Q: What does r²SCAN give for NiV2 (#136)?
A: The nearest neighbours (V–V) is 2.26 Å and the nearest neighbours (Ni–Ni) is 2.39 Å.

Q: What does r²SCAN give for MnTiW (#107)?
A: The nearest neighbours (W–Mn) is 2.55 Å and the nearest neighbours (Ti–Mn) is 2.61 Å.

Task: estimate the r²SCAN result for C2GaHf4Mg (#187).
Answer: nearest neighbours (Hf–C) 2.26 Å, nearest neighbours (Hf–Ga) 2.94 Å and nearest neighbours (Mg–Hf) 3.28 Å

Q: What does r²SCAN give for Fe2NbSb2V (#6)?
A: The nearest neighbours (Fe–Sb) is 2.48 Å, the nearest neighbours (V–Fe) is 2.49 Å and the nearest neighbours (Nb–Fe) is 2.55 Å.